First-principles data

Al4N3P in #215, at 16 GPa by hybrid DFT (HSE06) => theoretical band gap 0.43 eV
Cr3Si (trichromium silicide) in #225 by DFT (PBEsol) => density of states within about 0.2 eV of the Fermi level 0.844 states/eV per atom, mean Fermi velocity 2.956 10⁵ m/s, spin polarisation near the Fermi level -2.39 %, largest spin moment on one atom 0.647 μB
ordered Sn0.1Ge0.3Si0.6 in #119 by hybrid DFT (HSE06) => volume 22.2 Å³/atom
FeGeF6 in #148 by LDA+U => net moment 0.50 μB/atom